isolated Ca atom on substrate-free 1T-PtS2 single layer with a cross-layer S vacancy pair on nearest-neighbour top and bottom sites, adatom at its binding site | r²SCAN+rVV10 | Bader charge of Ca 1.51 e | Hirshfeld moment of Ca 0.00 μB | net spin moment 0.0 μB | shortest Ca-S distance 2.66 Å | shortest Ca-Pt distance 2.72 Å
ZrB2 (zirconium boride) (P6/mmm, No. 191), Ca diffusing by the vacancy mechanism, substitutional on the Zr site, paired with V_Zr | r²SCAN | Bader charge of Ca (in the lowest state) 1.20 e | magnetic moment of Ca (in the lowest state) 0 μB | relaxation volume (in the lowest state) 0.3 Å³ | shortest Ca-B distance (in the lowest state) 2.57 Å | shortest Ca-Zr distance (in the lowest state) 3.16 Å
ScAl (Pm-3m, No. 221), Ca diffusing by the vacancy mechanism, starting from Ca_Al + V_Al, lowest-energy pair with Ca moved to the Sc site | r²SCAN | Bader charge of Ca (at the transition state) 1.08 e | magnetic moment of Ca (at the transition state) 0 μB | relaxation volume (at the transition state) 29.1 Å³ | shortest Ca-Sc distance (at the transition state) 3.01 Å | shortest Ca-Al distance (at the transition state) 3.24 Å
α-aluminium oxide, complex formed by a Hf atom occupying an Al lattice site and a Ca atom occupying an Al lattice site, charge 0, atom: Ca with 6 O at 2.06 to 2.36 Å, part of the defect | r²SCAN | Bader charge of Ca (ground state) 1.49 e
Ta4N5 (I4/m, No. 87), diffusion of interstitial Ca | r²SCAN | Bader charge of Ca (at the transition state) 1.36 e | magnetic moment of Ca (at the transition state) 0 μB | relaxation volume (at the transition state) 20.4 Å³ | shortest Ca-N distance (at the transition state) 2.03 Å
NiSi2 (nickel disilicide) (Fm-3m, No. 225), Ca diffusing by the vacancy mechanism, substitutional on the Si site, paired with V_Si | r²SCAN | Bader charge of Ca (in the lowest state) 1.31 e | magnetic moment of Ca (in the lowest state) 0 μB | relaxation volume (in the lowest state) 1.0 Å³ | shortest Ca-Ni distance (in the lowest state) 2.42 Å | shortest Ca-Si distance (in the lowest state) 3.01 Å
Ti2AlN (P6_3/mmc, No. 194), Ca atom occupying a Ti lattice site | r²SCAN | Bader charge of Ca 1.20 e | magnetic moment of Ca 0 μB | relaxation volume 11.9 Å³ | shortest Ca-N distance 2.30 Å | shortest Ca-Al distance 2.86 Å
TaN (tantalum(III) nitride) (P-6m2, No. 187), Ca diffusing by the vacancy mechanism, substitutional on the Ta site, paired with V_Ta | r²SCAN (remark: a structure wasn't relaxed in its final electronic state) | Bader charge of Ca (at the transition state) 1.27 e | magnetic moment of Ca (at the transition state) 0.09 μB | relaxation volume (at the transition state) 2.8 Å³ | shortest Ca-N distance (at the transition state) 2.27 Å | shortest Ca-Ta distance (at the transition state) 2.85 Å
monoclinic gallia, complex formed by the Ga self-interstitial and a Ca atom occupying a Ga lattice site, charge +2, on the Ga site with 4 O at 1.84 to 1.87 Å and the Ga site with 6 O at 1.94 to 2.07 Å, atom: Ca with 7 O at 2.05 to 2.59 Å, part of the defect | r²SCAN | Bader charge of Ca (ground state) 1.53 e